DFT results

Q: What does B3LYP-D4 (PySCF) give for CO2 release from F2(HO)Si-OCOF?
A: The activation energy barrier is 0.843 eV and the reaction energy ΔE is -1.017 eV.